Simulation summary

* sodium mercury manganese chloride Na2HgMnCl6 (#146): vdW-DF-cx (remark: doubtful) harmonic average of the effective mass of holes over crystal directions 1.264 m0
* magnesium germanium arsenide (#122), +1.2% isotropic strain within the (100) plane: TASK harmonic average of the effective mass of holes over crystal directions 0.266 m0
* P3Cl14Br (I4/m), -3% uniaxial strain along [110]: r²SCAN (remark: doubtful) harmonic average of the effective mass of holes over crystal directions 4.405 m0
* C6H8N2O2 (#14): PBEsol+D3 harmonic average of the effective mass of holes over crystal directions 2.345 m0